First-principles data

## potassium hexafluorostannate (K<sub>2</sub>SnF<sub>6</sub>) (P-31m, trigonal)
v2-sregTM results
computed smallest direct gap: 5.850 eV